DFT results

Within HISS, LaYAg2Te4 (P21, monoclinic) is found to have an atomic volume of 31.7 Å^3/atom. Within r2SCAN-L, Al3N2P (P3m1, trigonal) (under +4.5% shear between [0001] and [11-20]) is found to have an electronic density of states near the Fermi level (within about 0.4 eV) of 0.036 states/eV per atom, an energy difference ΔE with respect to the unstrained lattice of 5.568 meV atom⁻¹ and a τ of 3.001 GPa. Within r²SCAN, InGa3AlSb5 (R3m, rhombohedral) (biaxial ε_∥ = +1%, (0001) plane) is found to have an energy difference ΔE with respect to the unstrained lattice of 2.097 meV atom⁻¹ and an average in-plane stress (tensile positive) of 1.087 GPa. Within LDA, Cs2P2SO5 (Imm2, orthorhombic) is found to have a theoretical band gap of 3.94 eV. Within r²SCAN, BaZnTe2O7 (Ama2) (-3% biaxial strain in the (001) plane) is found to have an energy difference ΔE with respect to the unstrained lattice of 17.21 meV atom⁻¹ and an average in-plane stress (tensile positive) of -6.753 GPa. Within GGA-PBEsol, NbZn2 (P6/mmm, hexagonal) is found to have a theoretical band gap of 0.00 eV. Within GGA-PBEsol, La3LuO6 (P3m1) is found to have an atomic volume of 15.1 Å^3/atom. Within GGA-PBEsol, ordered Mg0.25Hg0.75Te (R3m, rhombohedral) is found to have a heat of formation of -0.31 eV/atom.